DFT results

At the transition-state theory on rev-vdW-DF2//r2SCAN+rVV10 level, the reaction [C5H7O2]* + Mo(NtBu)2(NMe2)2 → NMe2* + [C5H7O2]Mo(NtBu)2(NMe2) (Mo(NtBu)2(NMe2)2 = bis(tert-butylimido)bis(dimethylamido)molybdenum) at a full inhibitor layer of acetylacetone (enol) (bound by Hacac + NH2* → C5H7O2* + NH3; 3.4 per nm²), less one molecule per cell, on non-crystalline Si3N4 with 4.3 surface NH2 and 4.3 surface NH per square nanometer (cell footprint 1.16 nm², gas pressure set to 10 Pa) (remark: not checked against measurements; crowded by its periodic images; from a constrained structure, not a true saddle; its edge-sharing tetrahedra may be unusually reactive; one patch of a glass that a learned potential made; the slab has a lower form; with estimated vibrations) shows a log10 of the rate constant of the reaction from the adsorbed state in s⁻¹ (250 °C) of -32.7.
At the HSE06 at r2SCAN's lattice level, an arsenic-for-silicon substitution complexed with a carbon-for-oxygen substitution in alpha-quartz SiO2 (P3_221) (defect charge 0, C1 point symmetry) shows a bond length C-O (at the defect) of 1.348 Å.
According to rev-vdW-DF2, *N(CH3)3 → *CH3N(CH2)CH3 + *H over Co(0001) (remark: this method missed its lab check) has an activation barrier from the adsorbed reactant of 0.84 eV and an energy of the transition state relative to the gas-phase reactant of -0.18 eV.
At the r²SCAN level, an aluminum-for-zinc substitution complexed with an oxygen self-interstitial in InGaZnO4 (P2/m) (Ga and Zn ordered in rows, charge -1, C1 symmetry, local vibrational mode: the 4th highest of 5 found about its light atoms) (remark: further local modes may be missing) shows a share of the mode's kinetic energy (on an O 1.89 Å from the defect's Al, the higher in share of 2 such) of 0.30, a share of the mode's kinetic energy (on a nearby O, the higher in share of 2 such) of 0.21, a share of the mode's kinetic energy (on an O 1.89 Å from the defect's Al, the lower in share of 2 such) of 0.12, a share of the mode's kinetic energy (on a nearby O, the lower in share of 2 such) of 0.10, a share of the mode's kinetic energy (on the defect's Al) of 0.06 and a share of the mode's kinetic energy (on the defect's O) of 0.05.
According to HSE06, absorbed moisture (a single H2O, molecular or as two -OH groups) in amorphous indium-gallium-zinc oxide with a metal atom ratio of 1:3:2 (mean over sites beside voids, Fermi level at the conduction band minimum, against water vapour) (remark: a learned potential made the glass; not checked against measurements, and a related check on crystals missed; without dispersion) has a formation energy (charge 0, as two hydroxyls) of -0.77 eV and a formation energy (charge 0, as a whole molecule) of -0.27 eV.
At the r2SCAN ΔSCF on r2SCAN+rVV10 geometries level, a Cl atom (in Cl2Mo; bonded to Mo, and to Mo of the surface) of the adsorbed product of the step MoCl3* → MoCl2* + Cl* (earlier: MoCl5 dissociates at its bond to Cl, then the fragment gives Cl to the face) on pristine Mo(110) (adsorbed at an areal density of 0.89/nm²) (remark: its lab check passed, but had no case like this; the product may have lower forms) shows a core-level Cl 2p3/2 binding energy (from the Fermi level, calibrated to one measured line) of 198.85 eV.
According to r2SCAN on r2SCAN+rVV10 geometries, an O atom (in C5H7O2; bonded to C, and to Hf of the surface) of reacted acetylacetone (enol) (split into C5H7O2 (on Hf) and H (on O)) on (001)-oriented monoclinic HfO2 after surface hydroxylation (7.6 × 10¹⁴ OH/cm² in bridging sites) (adsorbed at an areal density of 0.95/nm²) (remark: other products may be lower) has a Bader charge of O (ground state) of -1.26 e, a Bader charge of O (with the core hole, counting its charge) of -0.74 e and an adsorbate's gain of Bader electrons with the core hole (which overstates the charge transfer) of 0.17.
According to RPBE//rev-vdW-DF2, the reaction Ti(N(CH3)2)2NCl* → Ti(N(CH3)2)2N* + Cl* on N/Ti-terminated TiN(100) (remark: this method puts whole depositions too far uphill) has a reaction energy (each species adsorbed separately) of 0.18 eV.